Computed values

A neutral Vac_O center in GaTiTaO₆ in P4₂nm was studied in DFT (r2SCAN) (remark: unsure), where its change of the net moment by a vacancy equals 0.00 μB.